β-Ga2O3 in C2/m, interstitial F, charge -1, no free-carrier scattering, 1e20 defects/cm³, 300 K, relaxation-time approximation / PBEsol (partly with r2SCAN force constants) + T-matrix and Boltzmann transport (remark: the same calculation in r2SCAN missed its lab check on dopants that give free carriers; the defect's scattering is probably a little low) / 50% accumulation frequency of the lattice thermal conductivity 2.0 THz / MFP below which phonons contribute 50% of the lattice thermal conductivity 80 nm
c-BAs, point defect Ti_B, neutral, 1 unpaired electron, Ti relaxed off the site, like an interstitial beside a vacancy, 1e20 defects/cm³, 300 K, relaxation-time approximation / PBEsol (partly with r2SCAN force constants) + T-matrix and Boltzmann transport (remark: the same calculation in r2SCAN missed its lab check; leaves out scattering by the defect's spin or reorientation; rough, as its electronic state depends on the k-points; sensitive to a small gap between the defect's levels) / 50% accumulation frequency of the lattice thermal conductivity 1.1 THz / MFP below which phonons contribute 50% of the lattice thermal conductivity 2400 nm
zinc-blende GeSi in F-43m, point defect Cr_Si, ordered structural model, 1×10²⁰ neutral defects per cm³, each with 2 unpaired electrons, at 300 K within the RTA / PBEsol (partly with r2SCAN force constants) + T-matrix and Boltzmann transport (remark: the same calculation in r2SCAN missed its lab check; leaves out scattering by the defect's spin or reorientation; from a small supercell, whose images affect the defect strongly; the real, disordered material conducts heat much less well) / 50% accumulation frequency of the lattice thermal conductivity 1.3 THz / MFP below which phonons contribute 50% of the lattice thermal conductivity 980 nm
α-Al2O3 in R-3c, Gd on Al's site, neutral, 1e20 defects/cm³, 300 K, relaxation-time approximation / PBEsol (partly with r2SCAN force constants) + T-matrix and Boltzmann transport (remark: the same calculation in r2SCAN missed its lab check; may not be converged in the phonon mesh) / 50% accumulation frequency of the lattice thermal conductivity 5.3 THz / MFP below which phonons contribute 50% of the lattice thermal conductivity 26 nm